## aqueous cleavage of the Sn-O bond of Sn(OH)3-OZn(OH)(H2O)2 (a cluster model of an oxide of In, Ga, Zn or Sn, such as IGZO or ITO) by HF2⁻, 3 additional explicit waters, etchant concentration 1 mol/L, via initial coordination of the entering group to the metal
PBE0-D3(BJ)/SMD//B3LYP-D4 results
remark: this method missed its lab check; includes the metal's uptake of water; the metal may hold too few waters; forms with a further bridge, which can be much lower, were left out
complexation free energy at 25 °C (reactant complex minus separated reactants): -76.1 kJ/mol
relative Gibbs energy of TS1 (Sn-F formation, 25 °C, separated reactants taken as zero): -59.4 kJ/mol
relative Gibbs energy of intermediate 1 (bond intact, new group other than H2O on the metal center, 25 °C, separated reactants = 0): -109.4 kJ/mol
G(INT2) − G(separated reactants) at 25 °C (bond intact, new non-aqua ligand on the metal): -71.9 kJ/mol
relative Gibbs energy of TS3 (Sn-O scission, 25 °C, separated reactants = 0): -66.1 kJ/mol
ΔG of the product complex vs. separated reactants (25 °C): -108.1 kJ/mol

## aqueous Al–O bond breaking by the HF2⁻ ion in a silicate of aluminum modeled as the cluster [Al(OH)3-OSi(OH)3]⁻, 3 additional explicit waters, etchant concentration 1 mol/L, via initial coordination of the entering group to the metal
PBE0-D3(BJ)/SMD//B3LYP-D4 results
remark: this method missed its lab check; continuum solvation is poor at so high a charge; includes the metal's uptake of water; the metal may hold too few waters; forms with a further bridge, which can be much lower, were left out
complexation free energy at 25 °C (reactant complex minus separated reactants): 0.3 kJ/mol
relative Gibbs energy of TS1 (Al-F formation, 25 °C, separated reactants taken as zero): 34.2 kJ/mol
relative Gibbs energy of intermediate 1 (bond intact, new group other than H2O on the metal center, 25 °C, separated reactants = 0): -27.3 kJ/mol
free energy of the second transition state (formation of the Al–F bond) relative to the isolated reactants at 25 °C: 0.8 kJ/mol
G(INT2) − G(separated reactants) at 25 °C (bond intact, new non-aqua ligand on the metal): -14.6 kJ/mol
relative Gibbs energy of TS3 (Al-O scission, 25 °C, separated reactants = 0): 20.1 kJ/mol

## the aqueous cleavage of the Ga-N bond of Ga(OH)2(H2O)-NH2 (a cluster model of GaN) by HCl, 3 further explicit waters, etchant at 1 mol/L, its parts already together, a path on which the metal first binds the new group
r2SCAN-D4/SMD//B3LYP-D4 results
remark: this method missed its lab check; includes the metal's uptake of water; the metal may hold too few waters
complexation free energy at 25 °C (reactant complex minus separated reactants): -18.9 kJ/mol
relative Gibbs energy of TS1 (Ga-Cl formation, 25 °C, separated reactants taken as zero): -12.9 kJ/mol
Gibbs energy with respect to the infinitely separated reactants of the intermediate with the bond intact and a new group other than water coordinated to the metal at 25 °C: -30.1 kJ/mol
Gibbs energy of the Ga–N cleavage transition state (TS2) at 25 °C measured from the reactants at infinite separation: 7.7 kJ/mol
ΔG of the product complex vs. separated reactants (25 °C): -38.2 kJ/mol

## aqueous-phase scission of the Si-O linkage by H2SO4 in the Si(OSiH3)2(CH3)-OSiH3 cluster representing a low-κ SiCOH dielectric, 1 M pre-complexed etchant, +3 explicit H2O, associative route
ωB97M-V/C-PCM//B3LYP-D4 results
remark: this method missed its lab check
complexation free energy at 25 °C (reactant complex minus separated reactants): 33.9 kJ/mol
Gibbs free energy of the first transition state (Si-O bond formation and H transfer) relative to the separated reactants at 25 °C: 80.1 kJ/mol
ΔG(INT) vs. separated reactants (adduct, 25 °C): 69.5 kJ/mol
Gibbs free energy ΔG at 25 °C of the second transition state, in which the Si–O bond breaks and H is transferred, referenced to infinitely separated reactants: 70.9 kJ/mol
ΔG of the product complex vs. separated reactants (25 °C): 29.4 kJ/mol

## aqueous cleavage of the In-O bond of In(OH)2(H2O)-OSn(OH)3 (a cluster model of an oxide of In, Ga, Zn or Sn, such as IGZO or ITO) by HF with H3O⁺, with 3 extra waters treated explicitly, 1 mol L⁻¹ preassembled etchant, metal first coordinates the incoming group
r2SCAN-D4/SMD//B3LYP-D4 results
remark: this method missed its lab check; includes the metal's uptake of water; the metal may hold too few waters; forms with a further bridge, which can be much lower, were left out
complexation free energy at 25 °C (reactant complex minus separated reactants): -161.4 kJ/mol
relative Gibbs energy of TS1 (In-F formation, 25 °C, separated reactants taken as zero): -124.4 kJ/mol
Gibbs energy with respect to the infinitely separated reactants of the intermediate with the bond intact and a new group other than water coordinated to the metal at 25 °C: -178.5 kJ/mol
Gibbs energy of the In–O cleavage transition state (TS2) at 25 °C measured from the reactants at infinite separation: -127.9 kJ/mol
ΔG of the product complex vs. separated reactants (25 °C): -159.9 kJ/mol

## HF-induced Si–O bond scission of the Si(OH)3-OB(OH)3⁻ anion, a cluster model for borosilicate glass, in water, explicit solvation by 3 further H2O, 1 mol dm⁻³ etchant, by an associative mechanism
ωB97M-V/SMD//B3LYP-D4 results
remark: this method missed its lab check
complexation free energy at 25 °C (reactant complex minus separated reactants): -2.4 kJ/mol
Gibbs free energy of the first transition state (Si-F bond formation and H transfer) relative to the separated reactants at 25 °C: 57.5 kJ/mol
ΔG(INT) vs. separated reactants (adduct, 25 °C): 6.7 kJ/mol
Gibbs energy of the Si–O cleavage transition state (TS2) at 25 °C measured from the reactants at infinite separation: 14.2 kJ/mol
ΔG of the product complex vs. separated reactants (25 °C): -9.8 kJ/mol

## the aqueous cleavage of the Si-O bond of Si(OSiH3)2(OH)-OSiH3 (a cluster model of SiO2) by water (helped by HF), 3 further explicit waters, etchant at 1 mol/L, associative path
ωB97M-V/SMD//B3LYP-D4 results
remark: this method missed its lab check
complexation free energy at 25 °C (reactant complex minus separated reactants): 28.0 kJ/mol
relative Gibbs energy of TS1 (Si-O formation, 25 °C, separated reactants taken as zero): 61.3 kJ/mol
ΔG(INT) vs. separated reactants (adduct, 25 °C): 59.9 kJ/mol
free energy of the second transition state (Si–O bond breaking and 2 hydrogen transfers) with respect to the isolated reactants at 25 °C: 87.3 kJ/mol
ΔG of the product complex vs. separated reactants (25 °C): 43.5 kJ/mol

## the aqueous cleavage of the B-F bond of [B(OH)3-F]⁻ by acid hydrolysis with H3O⁺, 3 further explicit waters, etchant at 1 mol/L, dissociative path
ωB97M-V/SMD//B3LYP-D4 results
remark: this method missed its lab check
complexation free energy at 25 °C (reactant complex minus separated reactants): -13.3 kJ/mol
Gibbs energy of the first transition state relative to the separated reactants (B-F breaks and H transfer, 25 °C): 27.4 kJ/mol
G(intermediate) − G(separated reactants) at 25 °C (bond cleaved, no new bond in its place): -11.3 kJ/mol
Gibbs energy change from the separated reactants to transition state 2 (formation of the B–O bond accompanied by hydrogen transfer) at 25 °C: 23.2 kJ/mol
ΔG of the product complex vs. separated reactants (25 °C): 11.7 kJ/mol